{"formula": "amorphous InGaZnO4 of low density (4.75 g/cm³)", "case": "Zn atom (neighbours O at 1.92, 2.00 and 2.08 Å; H at 1.67 Å; nearest metal Ga at 2.95 Å; 1.67 Å from the defect) at interstitial H (charge -1; as H on metal; nearest metals Zn at 1.7 Å, In at 2.1 Å, Zn at 2.9 Å, In at 2.9 Å and Ga at 3.3 Å)", "xc": "r²SCAN ΔSCF", "remark": "not checked against measurements; a learned potential made the glass; usually not the lowest form at this charge; without the cell's charged background, about 0.2 eV higher per unit of positive charge", "core-level Zn 2p binding-energy shift (relative to its element's mean in the defect-free film) [eV]": -0.18}